compound & case & theory & remark & result \\
\hline
hydroxylated α-Al2O3(0001), with 15.3 bridging OH per nm² & reaction O-Co(C5H5)* + H2O → O-Co(OH)* + CpH (co-reactant's ligand exchange; following O-H* + CoCp2 → O-Co(C5H5)* + CpH; the grafted Co is bonded to one O and two OH of the surface), 1.37 nm² cell & transition-state theory on RPBE//r²SCAN+rVV10 & r2SCAN+rVV10 missed its lab check on barriers; a higher saddle may lie on the way; the reference surface isn't in its lowest form; the reference surface relaxed to a lower form; the surface rearranged as it relaxed & log rate (base 10, s⁻¹ per free site) with the gas at 1 Torr as the initial state, at 100 °C -10.6; log rate (base 10, s⁻¹ per free site) with the gas at 1 Torr as the initial state, at 200 °C -8.0; log rate (base 10, s⁻¹ per free site) with the gas at 1 Torr as the initial state, at 300 °C -6.2; log rate (base 10, s⁻¹ per free site) with the gas at 1 Torr as the initial state, at 400 °C -5.0; log10 of the rate constant in s⁻¹ from the adsorbed state at 100 °C -2.5; log10 of the rate constant in s⁻¹ from the adsorbed state at 200 °C 0.6 \\
freestanding Hf₀.₅Zr₀.₅O₂ membrane with (1̄11) faces and 3 cation layers, derived from the monoclinic P21/c polymorph & Hf and Zr in alternate planes, with 4 × (O replaced by 2 F) on each face per 44 Å² cell & r²SCAN+rVV10 & not checked against measurements & (d_1,2 − d_bulk)/d_bulk for cation planes numbered from the face with higher E_vac 5.0 %; (d_2,3 − d_bulk)/d_bulk for cation planes numbered from the face with higher E_vac 5.1 % \\
rocksalt magnesium oxide & N–vacancy defect pair (N_O–V_Mg), charge 0, spin 1/2, about Cs symmetry, nucleus: O with 6 Mg at 1.96 to 2.16 Å, 3.24 Å from the atom with the most spin & r²SCAN on HSE06 geometries & this charge is never the stable one; in a test radical the isotropic part was over 25% off the all-electron value & a_iso(¹⁷O) -4.31 MHz; electron–nuclear dipolar coupling constant T for ¹⁷O (A∥ = A_iso + 2T) -2.37 MHz \\
amorphous InGaZnO_x (In/Ga/Zn molar ratio 3/2/1) & O atom (bonded to 1 In and 2 Ga; 2.58 Å from the defect) at an O vacancy (charge +2; the missing O was bonded to 3 In and 1 Ga; nearest metals In at 2.3 Å, In at 2.4 Å, Ga at 2.4 Å, In at 2.5 Å and Ga at 3.7 Å) & DFT (r2SCAN) & such values missed their lab check; a learned potential made the glass & nuclear quadrupole coupling constant C_Q of ¹⁷O 4.67 MHz; quadrupolar asymmetry 0.82 \\